First-principles data

Formula & Case & Method & Remark & Electric quadrupole coupling constant C_Q of the O-17 nucleus [MHz] \\
\hline
amorphous InGaZnO4 (cooled at 3 K/ps) & O atom (bonded to 2 In, 1 Ga and 1 Zn at 1.85 to 2.46 Å), defect-free, quenched sample 8 & r2SCAN with semicore states & such values missed their lab check; a learned potential made the glass & 4.48 \\